First-principles data

1. a-InGaZnO (In:Ga:Zn = 1:4:1), O atom (bonded to 2 In and 1 Ga; 3.85 Å from the defect) at an O vacancy (charge +2; the missing O was bonded to 2 Ga and 1 Zn; nearest metals Zn at 2.0 Å, Ga at 2.4 Å, Ga at 3.0 Å, Zn at 3.5 Å and In at 3.6 Å): LAK on r²SCAN geometries (remark: such values missed their lab check; a learned potential made the glass) ¹⁷O quadrupole coupling C_Q (eQV_zz/h) 5.19 MHz
2. a-Ga-Zn-O (cation ratio Ga:Zn = 1:1), O atom (bonded to 2 Ga and 1 Zn; 3.50 Å from the defect) at an O vacancy (charge +2; the missing O was bonded to 4 Zn; nearest metals Zn at 1.8 Å, Zn at 2.1 Å, Zn at 2.4 Å, Zn at 2.5 Å and Ga at 3.0 Å): HSE06 on r²SCAN geometries (remark: such values missed their lab check; a learned potential made the glass) ¹⁷O quadrupole coupling C_Q (eQV_zz/h) 4.69 MHz
3. a-In-Zn-O (cation ratio In:Zn = 1:1), O atom (bonded to 2 In and 1 Zn; 1.58 Å from the defect) at interstitial H (charge -1; as a hydroxyl; nearest metals In at 2.5 Å, In at 2.5 Å, In at 2.7 Å, Zn at 2.8 Å and In at 2.9 Å): LAK on r²SCAN geometries (remark: such values missed their lab check; a learned potential made the glass; it may ionize in a larger cell; metals trap two of the electrons, and in HSE06 such forms are almost never as stable as charge +1) ¹⁷O quadrupole coupling C_Q (eQV_zz/h) 2.92 MHz
4. a-In-Zn-O (cation ratio In:Zn = 1:2), O atom (bonded to 2 In and 1 Zn at 2.02 to 2.20 Å), quenched sample no. 7, free of defects: LAK on r²SCAN geometries (remark: such values missed their lab check; a learned potential made the glass) ¹⁷O quadrupole coupling C_Q (eQV_zz/h) 3.04 MHz
5. a-In-Ga-O (cation ratio In:Ga = 3:1), O atom (bonded to 2 In and 1 Ga; to 1 In and 2 Ga without the defect; 2.52 Å from the defect) at interstitial H (charge -1; as H on metal; nearest metals Ga at 1.6 Å, In at 2.3 Å, In at 3.0 Å, Ga at 3.4 Å and In at 3.5 Å): HSE06 on r²SCAN geometries (remark: such values missed their lab check; a learned potential made the glass; usually not the lowest form at this charge; includes a lasting rearrangement of the glass) ¹⁷O quadrupole coupling C_Q (eQV_zz/h) 5.09 MHz
6. amorphous In-Ga-Zn oxide (In:Ga:Zn = 1:2:1), O atom (bonded to 2 Ga and 2 Zn at 1.88 to 2.23 Å), defect-free, quenched sample 6: LAK on r²SCAN geometries (remark: such values missed their lab check; a learned potential made the glass) ¹⁷O quadrupole coupling C_Q (eQV_zz/h) 3.70 MHz
7. a-In-Zn-O (cation ratio In:Zn = 2:1), O atom (bonded to 2 In and 3 Zn at 2.08 to 2.30 Å), quenched sample no. 3, free of defects: r²SCAN with semicore states (remark: such values missed their lab check; a learned potential made the glass; the sign means little, as η is near 1) ¹⁷O quadrupole coupling C_Q (eQV_zz/h) 1.85 MHz
8. a-InGaZnO (In:Ga:Zn = 3:2:1), O atom (bonded to 2 In and 1 Ga at 1.83 to 2.20 Å), quenched sample no. 5, free of defects: LAK on r²SCAN geometries (remark: such values missed their lab check; a learned potential made the glass) ¹⁷O quadrupole coupling C_Q (eQV_zz/h) 4.66 MHz
9. amorphous In-Ga-Zn oxide (In:Ga:Zn = 5:1:6), O atom (bonded to 1 In and 3 Zn; 3.65 Å from the defect) at an O vacancy holding one H (charge +1; as H on metal; the missing O was bonded to 2 In and 1 Ga; nearest metals Ga at 1.8 Å, In at 2.5 Å, In at 2.5 Å, Zn at 3.2 Å and In at 3.6 Å): LAK on r²SCAN geometries (remark: such values missed their lab check; a learned potential made the glass) ¹⁷O quadrupole coupling C_Q (eQV_zz/h) 2.90 MHz
10. a-InGaZnO (In:Ga:Zn = 2:3:1), O atom (bonded to 1 In, 1 Ga and 1 Zn; 3.77 Å from the defect) at an O vacancy (charge +2; the missing O was bonded to 2 In, 1 Ga and 1 Zn; nearest metals In at 2.3 Å, Zn at 2.3 Å, In at 2.9 Å, Ga at 2.9 Å and Ga at 3.4 Å): DFT-r2SCAN (remark: such values missed their lab check; a learned potential made the glass; the sign means little, as η is near 1) ¹⁷O quadrupole coupling C_Q (eQV_zz/h) 3.57 MHz, quadrupole asymmetry parameter η 0.94
11. amorphous In-Ga-Zn oxide (In:Ga:Zn = 1:3:2), O atom (bonded to 1 In, 2 Ga and 1 Zn; 2.69 Å from the defect) at an O vacancy (charge +2; the missing O was bonded to 1 In, 1 Ga and 2 Zn; nearest metals Ga at 2.0 Å, Zn at 2.1 Å, Zn at 2.5 Å, In at 2.7 Å and Ga at 3.5 Å): LAK on r²SCAN geometries (remark: such values missed their lab check; a learned potential made the glass; includes a lasting rearrangement of the glass) ¹⁷O quadrupole coupling C_Q (eQV_zz/h) 2.33 MHz
12. a-Ga-Zn-O (cation ratio Ga:Zn = 2:1), O atom (bonded to 3 Ga; 2.88 Å from the defect) at an O vacancy holding two H (charge 0; as two H on metals; the missing O was bonded to 2 Ga and 1 Zn; nearest metals Ga at 1.7 Å, Zn at 1.8 Å, Ga at 2.1 Å, Ga at 3.0 Å and Ga at 3.3 Å): DFT-r2SCAN (remark: such values missed their lab check; a learned potential made the glass) ¹⁷O quadrupole coupling C_Q (eQV_zz/h) 4.22 MHz, quadrupole asymmetry parameter η 0.21